With r²SCAN+rVV10, we obtain for spinel CdIn2Se4 (Fd-3m) a density-of-states mass of the electrons of 0.08 mₑ, an electron mass in the lightest direction of 0.08 mₑ, an electron mass in the heaviest direction of 0.08 mₑ, an electrons' distance to the next band at their edge of 0.85 eV, a density-of-states mass of the holes of 6.86 mₑ and a hole mass in the lightest direction of 1.07 mₑ. In experiments on CdIn2Se4 (phase not stated), the electron mass is 0.15 m_e (approximate, nearly independent of composition across the CdIn2Se4-CdIn2Te4 alloys, thermoelectric power).

With r²SCAN+rVV10, we obtain for BiCr3S6 (C2/m) a density-of-states mass of the electrons of 1.34 mₑ, an electron mass in the lightest direction of 0.12 mₑ, an electron mass in the heaviest direction of 5.06 mₑ, an electrons' distance to the next band at their edge of 0.39 eV, a density-of-states mass of the holes of 0.96 mₑ and a hole mass in the lightest direction of 0.32 mₑ.